RPBE gives pseudomorphic Ta on bare c-TaN(100) (remark: the same calculation in r2SCAN+rVV10 missed its lab check on wetting; depends on the slab's thickness, as the crystal is unstable; a layer relaxed to another structure in this method; includes a change of the substrate itself; a soft, vacancy-free slab, unlike the real crystal) a formation energy per atom of monolayer 2 relative to the unstrained bulk metal of -0.12 eV.